MoSe2Te2Ti, 2D sheet / MS2 (remark: doubtful: it includes the strain energy of another functional's geometry) / heat of formation: -0.61 eV/atom
S2Se2SnZr [Pm], 2D sheet, 1 layer / MACE-MPA-0+D3(BJ) (machine-learned potential) / heat of formation: -0.84 eV/atom
SiSeS [Ima2] / PET-OMAD-S+D3(BJ) (machine-learned potential) / heat of formation: -0.55 eV/atom
ordered Al0.5Ga0.5As [P4/mmm] / SCAN (remark: doubtful: it includes the strain energy of another functional's geometry) / heat of formation: -0.11 eV/atom
Fe3HfMn3Si6 [P2] / DFT (LDA) (remark: not the ground state; doubtful: it includes the strain energy of another functional's geometry) / heat of formation: -0.58 eV/atom
CuIr [P-6m2] / DFT-PBEsol / heat of formation: 0.15 eV/atom
ordered Sc0.5Ga0.5N [P3m1] / DFT-r2SCAN (remark: doubtful: it includes the strain energy of another functional's geometry) / heat of formation: -1.22 eV/atom
Bi3Se2Te [P3m1] / MACE-MPA-0+D3(BJ) (machine-learned potential) / heat of formation: -0.33 eV/atom